DFT results

Calculations on the (11-20) surface of SrMgZn2 (space group R-3m) (4.6 Å film) with LDA yield a surface energy of 1.01 J m-2.
Calculations on the (010) surface of Al2As3In (space group #9) (slab thickness = 12.3 Å) with SOGGA (remark: doubtful: it includes the strain energy of another functional's geometry) yield a surface energy of 0.69 J m-2.